According to r2SCAN+rVV10, the AlMnCl<sub>6</sub> (20-1) surface (C2, No. 5) has a surface energy of 0.2 J/m^2.
According to r2SCAN, NaBC (P6<sub>3</sub>/mmc, No. 194) has a density ρ of 2.68 g cm⁻³, a decomposition energy ΔE<sub>d</sub> (compound minus competing phases) of 24 meV/atom and an atomization energy per atom of 5.08 eV per atom.
According to r2SCAN+rVV10, SnLa<sub>3</sub>Si (Cmmm, No. 65) has a bulk modulus of 55 GPa.
At the r2SCAN level, Mn<sub>2</sub>K<sub>3</sub>O<sub>8</sub> (R-3m, No. 166) shows a bulk modulus of 33 GPa.
According to r2SCAN, the (211) surface of Ca6GeO8 (Fm-3m) has a surface energy of 1.4 J/m^2.
At the r2SCAN+rVV10 level, Tl<sub>5</sub>Hg<sub>7</sub> (C2/m, No. 12) shows a net magnetic moment μ of 0.0 μ_B/atom.
At the r2SCAN+U level, Mo<sub>2</sub>Bi<sub>28</sub>O<sub>47</sub> (P1, No. 1) shows a net magnetic moment μ of 0.0 μ_B/atom.
According to r2SCAN+U, the (10-2) surface of ZnNi3B4O10 (P1) has a surface energy of 0.6 J/m^2.
At the r2SCAN level, GaNi<sub>2</sub>SbO<sub>6</sub> (R3, No. 146) shows a heat of formation of -1.5 eV per atom.
According to LDA, Ge has a heat of formation of 0.0 eV per atom.
At the r2SCAN level, CoSrB (P4/nmm, No. 129) shows a V/N of 19 A^3/atom.
At the r2SCAN+U level, Rb16Fe15PdF48 (Fmmm) shows a shear modulus of 32 GPa and a Young's modulus of 83 GPa.
At the the study of a defect (r2SCAN, against HSE06's band edges) level, a vacant scandium site in IrSc<sub>3</sub>O<sub>6</sub> (R-3, No. 148) shows a defect formation energy E<sub>f</sub> (E<sub>F</sub> at midgap, most favorable chemical potentials) of -0.25 eV and a defect formation energy at mid-gap on the lowest-energy site under the most favorable growth conditions of -0.25 eV.
At the r2SCAN level, a sulfur interstitial in Zr<sub>3</sub>ScN<sub>4</sub> (Pm-3m, No. 221) shows a change in total magnetic moment of the cell on adding one S atom of 0.00 μ_B.
At the r2SCAN level, LuKO<sub>2</sub> (R-3m, No. 166) shows an elongation of the Wulff polyhedron of 1, an equilibrium crystal shape (ECS) flatness of 1.05, a Wulff area fraction of the main facet family of 85 %, a weighted surface energy of the Wulff shape of 0.72 J/m^2 and a sphericity of the equilibrium crystal shape of 0.84.
At the r2SCAN+rVV10 level, the (101) surface of Cu2CdGeTe2S2 (C2) shows a surface energy of 0.5 J/m^2.
At the r2SCAN level, AlPtAc (Pnma, No. 62) shows a density ρ of 10.26 g cm⁻³, a decomposition energy ΔE<sub>d</sub> (compound minus competing phases) of 85 meV/atom, an atomization energy per atom of 5.29 eV per atom and a N(E<sub>F</sub>) of 0.61 per eV per atom.
According to the study of doping limits (r2SCAN, against HSE06's band edges), ZrMgO<sub>3</sub> (R3c, No. 161) has an n-type doping limit (E<sub>CBM</sub> − E<sub>F</sub>) of 0.986 eV and a p-type Fermi level limit above E<sub>v</sub> of 2.22 eV.
At the r2SCAN level, the (100) surface of Ni3Si4 (Pnma) (no spin) shows a work function Φ of 4.3 eV.
At the RPBE level, BiRhSb (P2<sub>1</sub>/c, No. 14) (remark: on (100)) shows a C<sub>dl</sub> (RPBE) of 18.0 μF/cm² and an E<sub>pzc</sub> from RPBE of -0.48 V.
At the r2SCAN level, Sr4PI5 (C2/m) shows a net magnetic moment μ of 0.0 μ_B/atom.
At the r2SCAN level, an oxygen interstitial in TaTi<sub>5</sub>C<sub>5</sub> (C2/m, No. 12) shows a single-atom oxygen binding energy in the host of 5.81 eV, a relaxation volume Ω<sub>rel</sub> of an interstitial oxygen atom of -0.3 Å3 and a change in total magnetic moment of the cell on adding one O atom of 0.00 μ_B.
According to r2SCAN, the AgTlTe<sub>2</sub> (103) surface (P4/nmm, No. 129) has a work function Φ of 4.9 eV.
At the HSE06 level, ErAsTe (Pnma, No. 62) (remark: 4f levels left out) shows a computed electronic band gap of 0.6 eV.
At the r2SCAN+rVV10 level, the (211) surface of Be2GeSiP4 (I-4) shows a surface energy of 1.4 J/m^2.
According to r2SCAN, the (110) surface of Pd3Al (Pm-3m) has a work function Φ of 4.5 eV.
According to r2SCAN, AuBi<sub>3</sub>Se<sub>2</sub> (P-3m1, No. 164) has a net magnetic moment μ of 0.0 μ_B/atom.
At the r2SCAN level, Co3Ga2Ge (Cmmm) shows a shear modulus of 79 GPa and a Young's modulus of 208 GPa.
According to r2SCAN, Cu<sub>3</sub>Y<sub>2</sub>Si (Pmm2, No. 25) has a shear modulus of 36 GPa and a Young's modulus of 96 GPa.
At the r2SCAN level, Bi<sub>2</sub>SeS<sub>2</sub> (R-3m, No. 166) shows a density ρ of 6.57 g cm⁻³ and an atomization energy per atom of 2.98 eV per atom.
At the the study of a defect (r2SCAN, against HSE06's band edges) level, silicon-site thallium in forsterite (Mg<sub>2</sub>SiO<sub>4</sub>) (Pnma, No. 62) shows a defect formation energy E<sub>f</sub> (E<sub>F</sub> at midgap, most favorable chemical potentials) of 2.20 eV.
According to r2SCAN+rVV10, BiZn<sub>2</sub>Y<sub>5</sub> (I4/mcm, No. 140) has an elongation of the Wulff polyhedron of 1, an equilibrium crystal shape (ECS) flatness of 1.11, a Wulff area fraction of the main facet family of 17 %, a weighted surface energy of the Wulff shape of 1.25 J/m^2, a formation energy of a 5-nanometer particle of -0.258 eV per atom and a sphericity of the equilibrium crystal shape of 0.97.